First-principles data

Within PBEsol + Landauer transport, P at the Σ3 (110) twist grain boundary in bcc Mo (substituting for Mo, 1.19 solute atoms per nm²) (remark: the same calculation in r2SCAN missed its lab check on pure metals' clean boundaries; may not be converged) is found to have an additional specific resistance due to the solute of 0.158 fΩ m², a resistance-area product of 0.899 fΩ m², a mean electron reflection probability of 51.8 % and a conductance per area from the Landauer formula of 0.5765 ×10¹⁵ S/m². gaseous [GaF3]2 (name: gallium trifluoride dimer) was studied in ωB97X-D3(BJ), where its Hirshfeld atomic charge of each Ga equals 0.73 e, its minimum Hirshfeld charge on a single F atom equals -0.28 e and its most positive Hirshfeld charge on a single F atom equals -0.18 e. Within ωB97M-V/SMD//B3LYP-D4, the aqueous cleavage of the Si-N bond of Si(OH)3-N(SiH3)2 (a cluster model of silicon nitride) by H2PO4⁻ (3 further explicit waters, etchant at 1 mol/L, associative path) (remark: this method missed its lab check) is found to have a ΔG_RC relative to isolated reactants (T = 25 °C) of 7.1 kJ mol⁻¹, a relative Gibbs energy of TS1 (Si-O formation, 25 °C, separated reactants taken as zero) of 36.6 kJ mol⁻¹, a relative Gibbs energy of intermediate 1 (adduct, 25 °C, separated reactants = 0) of 34.0 kJ mol⁻¹, a ΔG(separated reactants → TS2) at 25 °C (H transfer) of 67.2 kJ mol⁻¹, a relative free energy at 25 °C of the adduct formed as the second intermediate, with the sum of the isolated reactants set to zero of 24.0 kJ mol⁻¹ and a G_rel of the 3rd TS (Si-N bond-breaking step, T = 25 °C, zero at isolated reactants) of 24.7 kJ mol⁻¹. A Ge dopant on a Hf site in 1T-HfS2 in P-3m1 was studied in HSE06 hybrid DFT, where its Ge–S nearest-neighbour bond length for charge +2 equals 2.21 Å, its Ge off-site displacement, q = +2 equals 0.79 Å, its Ge–S nearest-neighbour bond length for charge 0 equals 2.41 Å, its Ge off-site displacement, q = 0 equals 0.01 Å, its Ge–S nearest-neighbour bond length for charge -1 equals 2.48 Å and its Ge off-site displacement, q = -1 equals 0.01 Å. Within rev-vdW-DF2//r²SCAN+rVV10, the reaction O-H* + MoO2Cl2 → O-MoO2Cl* + HCl on a-WO3 surface (4.1 OH nm⁻²) representing the native oxide of tungsten (1.46 nm² of surface per supercell) (remark: not checked against measurements; one patch of a glass that a learned potential made) is found to have an annealed-surface reaction energy, separated reactants to separated products of -0.02 eV. Within r²SCAN on r²SCAN+rVV10 geometries, a free-standing (110) film of 7 cation layers cut from cubic (Fm-3m) HfO2 (bare, held to its symmetry) (remark: not checked against measurements) is found to have a relative energy of the parent bulk polymorph, referenced to bulk monoclinic P21/c of 233.2 meV per cation. An O atom (bonded to 1 In, 1 Ga and 1 Zn; 3.76 Å from the defect) at interstitial H (charge -1; as a hydroxyl; nearest metals Zn at 2.3 Å, Zn at 2.4 Å, In at 2.5 Å, Zn at 2.8 Å and Zn at 3.1 Å) in amorphous multicomponent oxide with In, Ga and Zn cations in a mole ratio of 1:1:2 was studied in r2SCAN meta-GGA (remark: not checked against measurements; a learned potential made the glass; metals trap two of the electrons, and in HSE06 such forms are almost never as stable as charge +1; without the cell's charged background, about 0.2 eV higher per unit of positive charge; with the core hole its sign may differ), where its initial-state O 1s core-level binding energy shift relative to the O average in the defect-free film equals -0.62 eV and its initial-state ΔBE(O 1s) vs. the same atom without the defect equals -0.32 eV. H_i in a-In-Ga-Zn-O (In:Ga:Zn = 2:1:3) (162-atom cell, configuration 5) was studied in HSE06 (relaxed in HSE06) + transition-state theory with r²SCAN prefactors (remark: a learned potential made the glass; the activation energy is too high, to judge by measurements), where its activation energy of the defect diffusion coefficient, charge +1, 100–400 °C equals 1.53 eV and its log10 of the diffusion prefactor in cm²/s (charge +1, 100 to 400 °C) equals -0.9.